DFT results

AgCuHgGeS4 [I-4], zinc substituting for copper, 1/4 substitution / r2SCAN / lattice constant a: 5.743 Å / cell parameter along the c axis: 10.55 Å / mean dopant-site bond length (CN = 4): 2.343 Å / change in average atomic volume: 1.586 %
intermetallic TiV5 [Cmmm] / r2SCAN / lattice constant a: 4.352 Å / unit-cell parameter b: 12.65 Å / cell parameter along the c axis: 3.024 Å / D_calc: 6.035 g/cm^3 / average nearest-neighbor distance: 2.534 Å / minimum nearest-neighbour distance: 2.494 Å
lead sulfide [P21/m], tin substituting for lead (6-fold site), 1/16 substitution / r2SCAN / lattice constant a: 5.928 Å / unit-cell parameter b: 4.002 Å / cell parameter along the c axis: 10.18 Å / mean dopant-site bond length (CN = 6): 3.003 Å / change in average atomic volume: -0.344 %
lanthanum diiodide [Cm] / r2SCAN+D3(BJ) / lattice constant a: 7.453 Å / unit-cell parameter b: 4.303 Å / cell parameter along the c axis: 8.004 Å
A15 Ti3Ir [Pm-3n], Rh substituting for Ir, 1 in 8 / r2SCAN / lattice constant a: 5.000 Å / mean dopant-site bond length (CN = 12): 2.804 Å / change in average atomic volume: 0.052 %
scandium gallium nitride (Sc4GaN3) [P63/mmc], tungsten substituting for scandium (3-fold site), 3.12% W substitution / r2SCAN / lattice constant a: 3.196 Å / cell parameter along the c axis: 24.24 Å / mean dopant-site bond length (CN = 3): 2.130 Å / change in average atomic volume: -0.961 %
In5Sn6 [C2/m] / PBEsol / lattice constant a: 6.420 Å / unit-cell parameter b: 11.79 Å / cell parameter along the c axis: 8.278 Å / D_calc: 7.207 g/cm^3 / average nearest-neighbor distance: 3.084 Å / angle between the a and c axes of the conventional cell: 108.9 degrees
VMn2Al5 [I4/mmm] / PBEsol / lattice constant a: 3.814 Å / cell parameter along the c axis: 14.96 Å / D_calc: 4.513 g/cm^3 / average nearest-neighbor distance: 2.570 Å / minimum nearest-neighbour distance: 2.528 Å